Computed values

Calculations on hafnium disulfide (HfS2) (I4_1/amd) with PET-MAD-S 1.6 (machine-learned potential) yield an energy of formation of -1.72 eV per atom.
With DFT-LDA, we obtain for rhombohedral perovskite LAO (+2% isotropic strain within the (11-20) plane) (remark: without LO-TO splitting) a top optical phonon of 745 cm⁻¹.
With PBE+U, we obtain for BaFeV2O7 (Pmn2_1) a largest spin moment on one atom of 4.140 μB.
Measurements on unstrained KF (rock salt, Fm-3m) find a band gap of 10.8 eV (mostly low-temperature values). With PBEsol+D3(BJ), we obtain for rock-salt potassium fluoride (biaxially strained by +2.4% in the (001) plane, cell otherwise fixed) a calculated smallest direct gap of 6.113 eV.
With DFT-LDA, we obtain for ScY2Al2N5 (C2/m) a volume of 11.4 Å³ per atom.
With PW91, we obtain for PbGe2C (P-6m2) (remark: doubtful: differences from other cells or methods may come from unequal k-meshes, smearings or other settings) a lowest optical phonon at the zone centre (negative if imaginary) of 35.16 cm⁻¹.
With PBE+U, we obtain for Rb4NiSi2O7 (P-1) a net moment of 0.14 μB per atom.
As measured, MoS2 (P63/mmc) has an electron mass of 0.85 m_e (approximate, electron-doped surface layer, density of order 1e13 cm-2, ARPES). Calculations on 3R-molybdenum disulphide (R3m) (biaxially strained by +1% in the (0001) plane, cell otherwise fixed) with DFT (PBEsol) (remark: doubtful) yield a mean electron mass of 0.66 electron masses.